Calculations on the (1 0 1) face of HfNi2Si2 (hafnium nickel silicide) (#139) (outermost layer a half-occupied layer of Hf, subsurface Ni) with r²SCAN yield an E_vac − EF of 4.0 eV.

With r²SCAN, we obtain for a (1 1 0)-oriented cubic Laves phase LuFe2 surface (outermost layer a half-occupied layer of Fe, subsurface LuFe) an E_vac − EF of 3.6 eV.

With r²SCAN, we obtain for the (1 0 0) face of W2RhIr5 intermetallic (#38) (outermost layer WRhIr2, subsurface WIr3) an E_vac − EF of 5.4 eV.

Calculations on the (10-10) face of TiTaGaC (titanium tantalum gallium carbide) (#186) (outermost layer Ga (out of TiTaGa), subsurface TiTa (out of TiTaGa) and 2 C) with r²SCAN yield an E_vac − EF of 4.1 eV.

Calculations on the (011) surface of ScGa2 (Imma) (ending in Ga over ScGa) with r²SCAN yield an E_vac − EF of 4.5 eV.

With r²SCAN, we obtain for the (01-12) face of Zr2Co3Sn2 intermetallic (#160) (outermost layer Co, subsurface 2 Sn) an E_vac − EF of 4.0 eV.

Calculations on the (101) surface of CaRh2Ge2 (I4/mmm) (ending in half a plane of Ca over Rh) with r²SCAN yield an E_vac − EF of 3.5 eV.

With r²SCAN, we obtain for the (1 1 0) face of Ca4AuSn3 intermetallic (#123) (outermost layer Ca4AuSn3, subsurface Ca4AuSn3) an E_vac − EF of 3.1 eV.

With r²SCAN, we obtain for the (001) surface of MgVRhIr (P4mm) (ending in Ir over V) an E_vac − EF of 4.9 eV.

With r²SCAN, we obtain for a (1 0 0)-oriented L21 Pd2HfAl surface (outermost layer HfAl, subsurface 2 Pd) an E_vac − EF of 3.9 eV.

With r²SCAN, we obtain for the (103) surface of GdRu2Ge2 (I4/mmm) (ending in Ru over Ge) an E_vac − EF of 4.2 eV.

Calculations on the (0 0 1) face of NbGa2Al intermetallic (#119) (outermost layer GaAl, subsurface NbGa) with r²SCAN yield an E_vac − EF of 4.3 eV.

With r²SCAN, we obtain for the (011) surface of HfTi2Mn (Immm) (ending in half a plane of Hf over Ti) an E_vac − EF of 3.7 eV.

Calculations on the (1 1 0) face of Ru3Sn7 intermetallic (#229) (outermost layer Ru, subsurface Sn) with r²SCAN yield an E_vac − EF of 4.3 eV.

With r²SCAN, we obtain for the (001) surface of ScRu2Al (P4/mmm) (ending in 2 Ru over ScAl) an E_vac − EF of 4.5 eV.

With r²SCAN, we obtain for the (10-10) face of Ba4Al3Ge5 (barium aluminum germanide) (#187) (outermost layer a half-occupied layer of Ba, subsurface AlGe3) an E_vac − EF of 2.4 eV.